{"compound": "BaMg2Sb2", "space_group": "P-3m1", "method": "revM06", "calculated band gap [eV]": 2.6}
{"compound": "cubic perovskite BaOsO3", "system": "pressurized to 16 GPa", "method": "DFT-PBEsol", "density of states within about 0.2 eV of the Fermi level [states/eV per atom]": 0.757}
{"compound": "RaSrSe2", "space_group": "R-3m", "method": "DFT-PBEsol", "lowest optical phonon at the zone centre (negative if imaginary) [cm⁻¹]": 71.72, "mean electronic relative permittivity": 5.434, "long-wavelength refractive index (mean over directions)": 2.331, "birefringence (extraordinary less ordinary index)": 0.018}
{"compound": "Zr6NiGa2", "space_group": "P-62m", "method": "WC", "volume [Å³ per atom]": 19}